DFT results

* ZnC2S4 (P21/c): DFT-LDA density of states within about 0.4 eV of the Fermi level 0.255 states/eV per atom
* W2Ti2S7Se (Pm): r²SCAN+rVV10 density of states within about 0.4 eV of the Fermi level 0.436 states/eV per atom
* BN2Sc (Amm2, orthorhombic): rVV10 density of states within about 0.4 eV of the Fermi level 0.229 states/eV per atom
* AlB3P4 (C2/m, monoclinic): rVV10 density of states within about 0.4 eV of the Fermi level 0.088 states/eV per atom
* Al3In3N4Sb2 (P3m1, trigonal): rev-vdW-DF2 density of states within about 0.4 eV of the Fermi level 0.201 states/eV per atom
* Mo3ReS8 (Pmm2): rev-vdW-DF2 density of states within about 0.4 eV of the Fermi level 0.260 states/eV per atom
* FeCo3Te8 (R-3): DFT (PBE) density of states within about 0.4 eV of the Fermi level 0.571 states/eV per atom, spin polarisation near the Fermi level 17.72 %, largest spin moment on one atom 0.593 μB
* Mo3N6Nb2Zr (P3m1, trigonal): WC density of states within about 0.4 eV of the Fermi level 0.387 states/eV per atom
* RuCoNi2Si8 (Cmmm), at 12 GPa: revPBE density of states within about 0.4 eV of the Fermi level 0.242 states/eV per atom
* CN5V5Zr (P3m1, trigonal), lattice fixed to that of ZrNb5CN5: DFT (PBEsol) density of states within about 0.4 eV of the Fermi level 0.589 states/eV per atom
* FeNi3S8 (R-3): LDA (VWN) density of states within about 0.4 eV of the Fermi level 0.684 states/eV per atom
* TaW3S4Se4 (P3m1): GFN1-xTB (tight binding) density of states within about 0.4 eV of the Fermi level 0.290 states/eV per atom
* linnaeite (Co3S4), +1.5% (110) biaxial strain: RPBE density of states within about 0.4 eV of the Fermi level 0.689 states/eV per atom
* MoS2 (P21/m, monoclinic): LDA (VWN) density of states within about 0.4 eV of the Fermi level 0.331 states/eV per atom
* CdCuO3Zn (P4mm, tetragonal): rev-vdW-DF2 density of states within about 0.4 eV of the Fermi level 0.321 states/eV per atom, spin polarisation near the Fermi level -3.28 %, largest spin moment on one atom 0.172 μB
* AlB5N3P3 (P3m1): r²SCAN+D3(BJ) (remark: doubtful: the k-mesh, or the interpolation on it, may be too coarse) density of states within about 0.4 eV of the Fermi level 0.100 states/eV per atom
* Ir2MoO8W (Pmmm, orthorhombic): DFT (PBE) density of states within about 0.4 eV of the Fermi level 0.367 states/eV per atom
* W2MoVS8 (Pmm2), -0.75% biaxial strain in the (010) plane: PBE+D3(BJ) density of states within about 0.4 eV of the Fermi level 0.239 states/eV per atom, energy relative to the unstrained cell 1.770 meV/atom, mean in-plane stress, positive in tension -2.150 GPa
* Li2N8Pd2PtS (C2/m, monoclinic), [010], [001] shear strain component = +2.25%: PW91 density of states within about 0.4 eV of the Fermi level 0.571 states/eV per atom
* Cl2Cu2Mg3O4 (I4/mmm, tetragonal), at 12 gigapascals: DFT (PBEsol) density of states within about 0.4 eV of the Fermi level 0.144 states/eV per atom
* Mo3S6Se2Ta (Pm, monoclinic), -1% (001) biaxial strain: PBE+D3(BJ) (remark: doubtful) density of states within about 0.4 eV of the Fermi level 0.265 states/eV per atom
* C7Ge3Si2 (Cm, monoclinic), +1.2% (100) biaxial strain: r2SCAN meta-GGA density of states within about 0.4 eV of the Fermi level 0.171 states/eV per atom
* thiospinel CoNi2S4 (Fd-3m, cubic), +1% (100) biaxial strain: DFT-LDA density of states within about 0.4 eV of the Fermi level 0.581 states/eV per atom, energy relative to the unstrained cell 2.089 meV/atom, mean in-plane stress, positive in tension 2.284 GPa
* O4TaV (I-4m2, tetragonal), ferromagnetic (110) planes stacked antiferromagnetically: DFT (PBEsol) (remark: doubtful) density of states within about 0.4 eV of the Fermi level 0.565 states/eV per atom
* Pt3Se8Zr (C2/m, monoclinic), uniaxial [001] strain of -3%: DFT (PBE) density of states within about 0.4 eV of the Fermi level 0.245 states/eV per atom
* Hf2WVO8 (Cmmm): r2SCAN meta-GGA density of states within about 0.4 eV of the Fermi level 0.297 states/eV per atom, spin polarisation near the Fermi level 73.22 %, largest spin moment on one atom 1.929 μB
* Al2HfNi2Zr (Amm2, orthorhombic), +2% (001) biaxial strain: DFT (PBE) density of states within about 0.4 eV of the Fermi level 0.523 states/eV per atom
* Mo2ReS8W (Pmm2, orthorhombic), uniaxial [100] strain of +3%: r²SCAN+rVV10 density of states within about 0.4 eV of the Fermi level 0.253 states/eV per atom
* Co4Hf3Ni2Si6 (F222, orthorhombic): revTPSS density of states within about 0.4 eV of the Fermi level 0.612 states/eV per atom
* Cu3Sb4V2 (P63/mmc, hexagonal), uniaxial [1-100] strain of -2.25%: rSCAN density of states within about 0.4 eV of the Fermi level 0.430 states/eV per atom
* As3Ta2 (Pnma, orthorhombic): LAK density of states within about 0.4 eV of the Fermi level 0.443 states/eV per atom
* Co2NiRuSi8 (C2/m, monoclinic): r2SCAN meta-GGA density of states within about 0.4 eV of the Fermi level 0.333 states/eV per atom